Computed values

Calculations on chlorine on the oxygen site in Ca₂TiO₄ [Pnma, #62] (position 8d, fractional coordinates 0.16, 0.54, 0.28, growth limit with the lowest E_form for this defect) with r2SCAN with HSE06 band edges yield a formation energy with Fermi level at valence band top (charge +1) of -2.57 eV, a formation energy with Fermi level at valence band top (charge 0) of 1.82 eV and a formation energy with Fermi level at valence band top (charge -1) of 7.19 eV. With HSE, we obtain for an oxygen vacancy in laurionite-type barium hydroxide iodide a transition level above valence band (+2/0) of 1.53 eV and a transition level below conduction band (+2/0) of 3.75 eV. Calculations on TeSO₅(001) [P-1, #2] (top layer O (out of SO), then O, O, S (out of SO) and O, from the bulk band edges) with HSE yield an ionization energy of 9.67 eV. With r²SCAN, we obtain for perovskite gadolinium nickelate(121) [Pnma, #62] (top layer O, then 4 O and Gd) an outer atoms move out from slab middle (O) of -0.79 Å. Calculations on LaNiSi(001) [I4₁md, #109] (top layer La, then Si) with r²SCAN yield a work function of 2.35 eV. With r²SCAN, we obtain for PrTi₂Al₂₀(111) [Fd-3m, #227] (top layer Pr, then 3 Al) a work function of 3.66 eV. With r²SCAN, we obtain for Ba₂Mn₃As₂O₂(001) [I4/mmm, #139] (top layer a half-occupied layer of Ba, then MnO₂ and, on the other side, top layer a half-occupied layer of Ba, then As) a mean surface energy of 0.86 J/m² and a mean tensile surface stress averaged over directions of 0.7 N/m. Calculations on a (0001) slab of gallium monosulfide (GaS) [R-3m, #166] (top layer S, then Ga) with r2SCAN+rVV10 yield a surface energy of 0.13 J/m2.